Computed values

Hg3Zn2Se2Te3 [Cm], (010) surface, 8.7 Å film
functional: GAM
computed band gap: 1.01 eV

FePt4Zn [P4/mmm], (110) surface, 3.9 Å film
functional: HSE03
computed band gap: 0.00 eV

LaNi4In6 [I-42m]
functional: r²SCAN+rVV10
computed band gap: 0.00 eV

SnGeS2Se2 [P21/m], sheet, 2 layers
functional: r²SCAN+rVV10
computed band gap: 0.69 eV

La2PtPd, (11-20) thin film, about 8 Å thick ({110} on the underlying cubic axes), with Gd for the outermost La
functional: HSEsol
computed band gap: 0.00 eV

Ba2Ca2SbBiS [I4mm], (100) surface, 5.2 Å film
functional: HSEsol
computed band gap: 1.62 eV

MgAu2Bi [P4/mmm], (110) surface, 7.3 Å film
functional: HSE12s
computed band gap: 0.00 eV

Ti2Al [P-62m], (10-10) surface, 17.3 Å film
functional: hybrid DFT (HSE06)
computed band gap: 0.00 eV